DFT results

| Crystal | Symmetry | Case | Theory | Remark | Result |
|---|---|---|---|---|---|
| H3O⁺-assisted hydrolysis of the Zr–N bond of ZrF3-NHZr(OH)3 (a model cluster for the oxidized zirconium nitride surface) in water | - | 3 more waters included explicitly, 1 mol dm⁻³ etchant, proceeds by hydrolysis | PBE0-D3(BJ)/SMD//B3LYP-D4 | this method missed its lab check; the metal has fewer neighbors than in many solids, so may react far more easily than its film; the metal may hold too few waters; ωB97M-V's barriers on metals are below measured ones; forms with a further bridge, which can be much lower, were left out | largest free energy barrier at 25 °C measured from the reactants or any preceding minimum 60.2 kJ mol⁻¹ |
| adsorbed RhCl(PF3)2 on Rh(111) with preadsorbed B at 23.5 atoms/nm² | - | surface cell area 1.57 nm² | optB88-vdW//rev-vdW-DF2 | the same calculation in rev-vdW-DF2 missed its lab check on clean surfaces; the surface itself rearranges; a bond is so stretched that an adsorbate may be little more than its pieces; the layer rearranges into a higher form than its reference, and a lower one may exist; it may split as it lands; the layer has a lower arrangement that the search missed; the search may have missed a lower arrangement of the layer | adsorption energy, with more negative values meaning stronger binding -4.17 eV |
| hydrogen-covered germanium (001)-2×1 surface with its in-plane lattice parameter changed by −1.5% | - | reaction H* + H* → H2(g) (recombinative desorption) at neighbouring atoms of two dimers in one row (Ge-H and Ge-H), 2.48 nm² surface cell | HSE06-D3(BJ)//r²SCAN+rVV10 with a ωB97M-V cluster correction | r2SCAN+rVV10 missed its lab check on barriers | ΔE‡_overall, largest rise from any state to a subsequent one, desorption step included 1.79 eV |
| bare CoSi2(111), ending in a Si-Co-Si trilayer | - | surface Co atom (bonded to 7 Si, and to In of the adsorbate; 0.6 Å below the adsorbate-free surface's top heavy atom) beside intact adsorbed InMe3, coverage 0.91 per nm² | RPBE ΔSCF on r²SCAN+rVV10 geometries | its lab check passed, but had no case like this; its calibration, in a metal, may not carry over; at best metastable, as a reacted form is lower | Co 2p3/2 core-level binding energy (CLBE, Fermi-level reference, aligned to one measured peak) 778.36 eV |
| In diffusion along the coincidence interface of Ir(111) with O-terminated α-quartz SiO2(0001) | - | matched at 13:4 surface cells, rotated by 13.9°, SiO2 strained by -0.4% and -0.4% | RPBE | the same calculation in r2SCAN missed its lab check; an idealized interface | In_Ir–V_Ir pair migration barrier along [-101] 2.53 eV; In_Ir–V_Ir pair migration barrier along [1-21] 2.53 eV |
| adsorbate-free Mo(110) | - | band of the skeletal bend at Si bonded to three F and Mo (mixed with the Mo-F stretch of F bonded to Mo and Si; the lower in wavenumber of 2 such; one mode per cell) at the reacting site before the step F* + SiF3* → SiF4 (earlier: SiF4 dissociates at its bond to F), cell area 1.1 nm² | rev-vdW-DF2 | not checked against measurements | IR intensity per cell with the field normal to the surface 0.0 km/mol |
| (2×1)-reconstructed Si0.5Ge0.5(100) with each dimer atom capped by a single Cl | - | Ga atom (in C2H6Ga; bonded to 2 C, and to 2 Cl of the surface) of reacted GaMe3 (split into C2H6ClGa (with Cl from the slab, on Cl) and CH3 (on Ge)), 0.82 nm⁻² coverage | HSE06 ΔSCF on r²SCAN+rVV10 geometries | not checked against measurements; one random arrangement of the alloy; other products may be lower | chemical shift of the Ga 2p3/2 binding energy referenced to Ga bonded to 3 C in trimethylgallium (TMG) vapor -0.11 eV |
| reaction SiH2C(CH3)(NCH3)2* → Me-amd* + SiH2* on Ni/Si-terminated NiSi(010) (axes b < a < c) | - | Me-amd: N,N'-dimethylacetamidinate | r²SCAN+rVV10//rev-vdW-DF2 | not checked against measurements | energy of reaction with all species adsorbed separately -1.06 eV |
| amorphous In-Ga-Zn-O (In:Ga:Zn = 3:1:1) | - | O atom (bonded to 3 In and 1 Ga; 3.76 Å from the defect) at interstitial H (charge -1; as H on metal; nearest metals In at 1.8 Å, In at 2.0 Å, Ga at 3.2 Å, Zn at 3.3 Å and Ga at 3.5 Å) | r2SCAN meta-GGA | such values missed their lab check; a learned potential made the glass; usually not the lowest form at this charge | ¹⁷O C_Q -2.51 MHz; quadrupolar asymmetry 0.76 |
| amorphous SiO2 with an OH coverage of 4.1 nm⁻² | - | etch step (*O)2SiF2 + HF(g) + NH3(g) → (*O)SiF3 + *OH + NH3(g) (HF breaking the Si-O back bond, with NH3 as the proton's relay), initial bond lengths at one Si site: Si–F 1.58 and 1.58 Å, Si–O 1.59 and 1.61 Å, cell area 1.45 nm² | RPBE//r²SCAN+rVV10 | not checked against measurements; a proton is already shared or passed in the adsorbed state; one patch of a glass that a learned potential made; one site of one small amorphous model; the reference surface relaxed to a lower form; the surface is metastable, as it has a lower form | pre-reaction coadsorption energy of both molecules, negative when bound -0.98 eV |
| the aqueous cleavage of the Sn-O bond of Sn(CH3)2(OH)-OSn(OH)2CH3 (a cluster model of a tin-oxo resist) by acid hydrolysis with H3O⁺ | - | 3 further explicit waters, etchant at 1 mol/L, hydrolysis | PBE0-D3(BJ)/SMD//B3LYP-D4 | this method missed its lab check; includes the metal's uptake of water; the metal may hold too few waters; forms with a further bridge, which can be much lower, were left out | reactant-complex free energy at 25 °C, referenced to the free reactants -31.2 kJ mol⁻¹; G_rel of the product complex (25 °C, reference: infinitely separated reactants) -18.2 kJ mol⁻¹ |
| α-quartz GeO2 | P3121 | (Y_Ge + Si_Ge) complex, charge -1, C1 symmetry, atom: the defect's Si, with 4 O as neighbours | r2SCAN meta-GGA | the structure may be metastable in r2SCAN | ωE (stiffest axis, all other atoms clamped) 725 cm-1; Einstein wavenumber along the intermediate principal axis (all other atoms fixed) 644 cm-1; Einstein-oscillator wavenumber ν̃_E for one atom vibrating along its axis of smallest force constant in an otherwise rigid lattice 620 cm-1 |